When ZrCo3Ni2 (P6/mmm) is calculated with PBE, the density is 8.27 g/cm³, the energy above competing phases is 70 meV/atom, the cohesive energy is 5.33 eV/atom and the states at Fermi level is 1.11 per eV per atom. We ran r2SCAN on hexagonal BCo6HfP3 (P-6m2) and found that its density is 8.95 g/cm³, its cohesive energy is 5.19 eV/atom and its states at Fermi level is 0.28 per eV per atom.